First-principles data

## ordered Zn0.5Cd0.5O (space group P4/mmm, no. 123), (110) face, t_film = 6.8 Å
r2SCAN+D4 results
E_vac − E_CBM: 4.36 eV